Simulation summary

| compound | case | theory | remark | quadrupole coupling C_Q of ¹⁷O [MHz] | field-gradient asymmetry η |
|---|---|---|---|---|---|
| low-density a-InGaZnO4 model with ρ = 5.24 g·cm⁻³ | O atom (bonded to 2 In, 1 Ga and 1 Zn; 3.86 Å from the defect) at interstitial H (charge -1; as a hydroxyl; nearest metals Zn at 2.5 Å, Ga at 2.7 Å, In at 2.9 Å, Ga at 3.3 Å and Ga at 3.6 Å) | DFT-r2SCAN | such values missed their lab check; a learned potential made the glass; metals trap two of the electrons, and in HSE06 such forms are almost never as stable as charge +1; includes a lasting rearrangement of the glass | -3.15 | 0.57 |